{"formula": "Ni5Al3", "sg": "No. 65", "case": "(001) biaxial strain, ε_∥ = -3%, ε_⊥ = 0", "xc": "PBEsol", "mean distance to the nearest neighbour [Å]": 2.371, "shortest distance from Ni to its first shell of neighbours [Å]": 2.338, "longest distance from Ni to its first shell of neighbours [Å]": 2.831}
{"formula": "Cr2F3Cl3", "case": "sheet, +0.8% uniaxial strain in its plane, at right angles to a shortest lattice vector", "xc": "PBEsol", "mean distance to the nearest neighbour [Å]": 2.088, "height between the outermost atoms [Å]": 2.343, "shortest distance from Cr to its first shell of neighbours [Å]": 1.959, "longest distance from Cr to its first shell of neighbours [Å]": 1.962, "transverse strain in the plane [%]": -0.278}
{"formula": "KBe2BO3F2", "sg": "No. 155", "case": "+1.6% strain along [11-20], no Poisson relaxation", "xc": "PBEsol", "mean distance to the nearest neighbour [Å]": 1.600, "shortest distance from B to its first shell of neighbours [Å]": 1.378, "longest distance from B to its first shell of neighbours [Å]": 1.381}
{"formula": "Al4P3As", "sg": "Cm", "case": "-3.6% uniaxial strain along [010], other dimensions held", "xc": "r2SCAN", "mean distance to the nearest neighbour [Å]": 2.347, "shortest distance from As to its first shell of neighbours [Å]": 2.392, "longest distance from As to its first shell of neighbours [Å]": 2.427}
{"formula": "WTi3Se5TeS2", "sg": "P3m1", "case": "+4.5% shear strain between [1-100] and [0001]", "xc": "rVV10", "mean distance to the nearest neighbour [Å]": 2.559, "shortest distance from Ti to its first shell of neighbours [Å]": 2.400, "longest distance from Ti to its first shell of neighbours [Å]": 2.594}
{"formula": "HfTa5C6", "sg": "P-3m1", "case": "+2.4% uniaxial strain along [0001], other dimensions held", "xc": "PBEsol", "mean distance to the nearest neighbour [Å]": 2.244, "shortest distance from C to its first shell of neighbours [Å]": 2.236, "longest distance from C to its first shell of neighbours [Å]": 2.299}
{"formula": "Fe3NiO", "sg": "No. 221", "case": "constrained to the Fe3NiN lattice", "xc": "PBEsol", "mean distance to the nearest neighbour [Å]": 2.009, "mean distance from the O site to its 6 nearest neighbours [Å]": 1.856}
{"formula": "BaCaFeNbO6", "sg": "F-43m", "case": "on the lattice of SrCaFeNbO6", "xc": "PBE", "mean distance to the nearest neighbour [Å]": 2.149, "mean distance from the Ba site to its 12 nearest neighbours [Å]": 2.816}